r2SCAN with HSE06 band edges predicts that Ba vacancy in Ba3Sn2O7 (space group I4/mmm) (site 4e at 0 0 0.19) (remark: further charges may be stable) has a number of unpaired electrons (q = +2) of 0.00, a number of unpaired electrons (q = -1) of 1 and a number of unpaired electrons (q = -2) of 0.00.

r2SCAN with HSE06 band edges gives a N_Ge center in phenacite-type germanium nitride a number of unpaired electrons (q = +1) of 0.00, a number of unpaired electrons (q = 0) of 1, a number of unpaired electrons (q = -1) of 0.00 and a number of unpaired electrons (q = -2) of 1.